First-principles data

A surface Y atom (bonded to 5 O, and to 2 O of the adsorbate; 1.1 Å below the adsorbate-free surface's top heavy atom) beside reacted acetylacetone (enol) (split into C5H7O2 (on Y) and H (on O)) on clean (111) facet of bixbyite-structured Y<sub>2</sub>O<sub>3</sub> (areal coverage of 0.52 per square nanometer) was studied in r²SCAN+rVV10 (remark: other products may be lower), where its shortest Y–O bond equals 2.23 Å, its longest Y-O bond distance equals 2.38 Å, its shortest surface–adsorbate Y–O distance equals 2.42 Å and its maximum bond length r<sub>max</sub>(Y–O_ads) equals 2.57 Å.